DFT results

When baddeleyite-type TiO2 in P21/c (+3% uniaxial strain along [010], other dimensions held) is calculated with HSE, the electron effective mass is 1.69 m_e. When unstrained TiO2 (anatase, I41/amd) is measured, the electron mass is 1 m_e (smallest effective mass, slightly oxygen-deficient).
When Zn3BeSSe3 in Cm, no. 8 is calculated with r²SCAN, the electron effective mass is 0.18 m_e.
When In4SeS in Amm2 (+1.5% biaxial strain in the (001) plane) is calculated with HSE, the atomic volume is 27 Å^3/atom.
We ran HSE on BeNa2GeSb2 in P3m1, no. 156 and found that its calculated band gap is 1.2 eV.
When V6WSi in Pm-3 is calculated with optB88-vdW, the ΔHf is -0.2 eV per atom.
When Ga5FeU in P4/mmm, no. 123 is calculated with r²SCAN, the net spin moment is 0.2 μ_B/atom.
When Na2LiCu3C6 in R32 is calculated with PET-OMat-S (machine-learned potential), the ΔHf is 0.3 eV per atom.
We ran MS1 on Al12Pt3Co in P4/mmm, no. 123 (-0.75% biaxial strain in the (001) plane) and found that its calculated band gap is 0.0 eV.
We ran r2SCAN-L on ZrCr4Se8 in P-3m1, no. 164 (no spin) and found that its electronic DOS in a window of about ±0.4 eV centered on the Fermi energy is 1.295 states/eV per atom.
When Pd4Ti3Si4 in Immm, no. 71 is calculated with GGA-PBEsol, the calculated band gap is 0.0 eV.
We ran r²SCAN on Sn2AgAuPd in P3m1, no. 156 and found that its electronic DOS in a window of about ±0.2 eV centered on the Fermi energy is 0.302 states/eV per atom.
When Co5Ti3 in Cmmm, no. 65 is calculated with MEAM (force field), the atomic volume is 12 Å^3/atom.
When Fe7Ni2 in P-3m1 (+1.2% biaxial strain in the (0001) plane) is calculated with GGA-PBEsol, the E_strained − E_unstrained is 3.998 meV atom⁻¹ and the average in-plane normal stress (+ tensile, − compressive) is 5.048 GPa.
We ran MACE-MPA-0+D3(BJ) (machine-learned potential) on Mg4HgSe2Te3 in R3m, no. 160 (-1.6% uniaxial strain along [11-20]) and found that its atomic volume is 31 Å^3/atom.
When Ag4SiGeS6 in P1 is calculated with HSE (remark: doubtful), the hole effective mass (harmonic mean over directions) is 0.851 m_e.
We ran GGA-PBEsol on SnCo4Ge in Pmc21, no. 26 and found that its ΔHf is -0.1 eV per atom.